DFT results

Compound & Symmetry & Theory & Remark & Relative energy E$_{rel}$ vs. the CsCl-type polymorph [meV atom⁻¹] \\
\hline
VNi & R-3m & hybrid DFT (HSE06) & doubtful: it includes the strain energy of another functional's geometry & 325.1 \\